First-principles data

| Formula | Symmetry | System | Theory | Result |
|---|---|---|---|---|
| CrB-type YSi | - | uniaxially strained by +1.6% along [100] | HSE06 | average DOS within approximately ±0.2 eV of the Fermi level 0.420 states/eV per atom; average v<sub>F</sub> 5.460 10⁵ m/s; strain energy 2.324 meV/atom; σ (uniaxial, tension positive) 2.196 GPa |
| Mg4CuAl | I422 | - | PBEsol | average DOS within approximately ±0.2 eV of the Fermi level 0.394 states/eV per atom; direction-averaged Drude plasma frequency 6.478 eV; ħω_p,ab 6.575 eV; ħω_p,c 6.277 eV; ρ × λ (directional average) 10.53 10⁻¹⁶ Ω m²; (ρλ)_ab 10.17 10⁻¹⁶ Ω m² |